rhombohedral ordered Si0.5Sn0.5 (R3m); MACE-MPA-0 (machine-learned potential); formation energy from the elements 0.15 eV/atom
monoclinic In2NAs (Cm); PET-MAD-S 1.6 (machine-learned potential); formation energy from the elements -0.07 eV/atom
trigonal ordered Ge0.25Si0.75O2 (P3m1); MACE-MPA-0+D3(BJ) (machine-learned potential); formation energy from the elements -2.63 eV/atom
hexagonal ordered K0.5Li0.5Se (P6_3/mmc); DFT (PBEsol); formation energy from the elements -0.78 eV/atom
orthorhombic Zr3TaSi3Ge (Pmm2); DFT (PBE) (remark: doubtful: it includes the strain energy of another functional's geometry); formation energy from the elements -0.46 eV/atom
Ta3TiC4 (Pm-3m); PET-OMat-S (machine-learned potential); formation energy from the elements -0.75 eV/atom
cubic ordered Ge0.5Sn2.5N4 (F-43m); DFT (PBE) (remark: doubtful: it includes the strain energy of another functional's geometry); formation energy from the elements 0.37 eV/atom
tetragonal BiTaK2O6 (P4/mmm); SCAN (remark: doubtful: it includes the strain energy of another functional's geometry); formation energy from the elements -2.04 eV/atom
monoclinic Ta2ScLaO8 (Cm); DFT (LDA) (remark: doubtful: it includes the strain energy of another functional's geometry); formation energy from the elements -3.52 eV/atom
orthorhombic ordered Ge0.875Sn0.125 (Amm2); DFT (r2SCAN); formation energy from the elements 0.04 eV/atom
triclinic SnZnNa2O4 (P1); MACE-MPA-0+D3(BJ) (machine-learned potential); formation energy from the elements -1.85 eV/atom
GaInBN3 (P3m1); optB88-vdW (remark: doubtful: it includes the strain energy of another functional's geometry); formation energy from the elements -0.30 eV/atom